Computed values

We ran PET-OMAD-S (machine-learned potential) on Ca2CdSb [Amm2, #38] and found that its Hill-averaged shear modulus G_H is 21.71 GPa, its Young's modulus (Voigt–Reuss–Hill average) is 54.79 GPa, its Hill-averaged Poisson ratio is 0.262, its longitudinal wave velocity of the polycrystalline aggregate is 3.854 km/s, its v_t (polycrystal) is 2.189 km/s and its Debye temperature Θ_D from the average sound velocity is 236.4 K.
We ran SevenNet-l3i5+D3(BJ) (machine-learned potential) on Cu2ScGaO4 [P-3m1, #164] and found that its Hill-averaged shear modulus G_H is 46.62 GPa, its Young's modulus (Voigt–Reuss–Hill average) is 127.1 GPa, its elastic tensor component C11 is 203.0 GPa, its elastic tensor component C12 is 86.95 GPa, its elastic tensor component C13 is 115.4 GPa and its elastic tensor component C33 is 460.8 GPa.
When HfSi2CGe2 [Imm2] is calculated with PET-OMat-S (machine-learned potential), the Hill-averaged shear modulus G_H is 31.19 GPa and the Young's modulus (Voigt–Reuss–Hill average) is 84.15 GPa.
We ran SevenNet-l3i5 (machine-learned potential) on MnIr2NiAl4 [Cmmm, #65] and found that its Hill-averaged shear modulus G_H is 47.18 GPa and its Young's modulus (Voigt–Reuss–Hill average) is 129.4 GPa.
We ran PET-OMat-S (machine-learned potential) on Ir2PdNiGe4 [Pm, #6] and found that its Hill-averaged shear modulus G_H is 59.09 GPa, its Young's modulus (Voigt–Reuss–Hill average) is 156.2 GPa, its Hill-averaged Poisson ratio is 0.321, its longitudinal wave velocity of the polycrystalline aggregate is 4.481 km/s, its v_t (polycrystal) is 2.300 km/s and its Debye temperature Θ_D from the average sound velocity is 306.9 K.
When LiNbO3 (R3c) is measured, the shear modulus is 68 GPa, the Young's modulus is 170 GPa and the Poisson's ratio is 0.25. When cubic perovskite LiNbO3 is calculated with MACE-MPA-0 (machine-learned potential), the Hill-averaged shear modulus G_H is 82.26 GPa, the Young's modulus (Voigt–Reuss–Hill average) is 213.8 GPa, the elastic tensor component C11 is 375.4 GPa, the elastic tensor component C12 is 78.39 GPa, the elastic tensor component C44 is 54.17 GPa and the Hill-averaged Poisson ratio is 0.299.
We ran r²SCAN+rVV10 on CuAu-ordered Ga0.5Al0.5As [P-4m2, #115] and found that its Hill-averaged shear modulus G_H is 45.99 GPa, its Young's modulus (Voigt–Reuss–Hill average) is 114.9 GPa, its Hill-averaged Poisson ratio is 0.249, its Vickers hardness H_V from an empirical formula is 6.944 GPa and its longitudinal wave velocity of the polycrystalline aggregate is 5.515 km/s.
We ran PET-MAD-S 1.6 (machine-learned potential) on TiWAl6 [P4/mmm] and found that its Hill-averaged shear modulus G_H is 90.14 GPa, its Young's modulus (Voigt–Reuss–Hill average) is 216.9 GPa, its elastic tensor component C11 is 203.6 GPa, its elastic tensor component C12 is 122.9 GPa, its elastic tensor component C13 is 41.27 GPa and its elastic tensor component C33 is 277.0 GPa.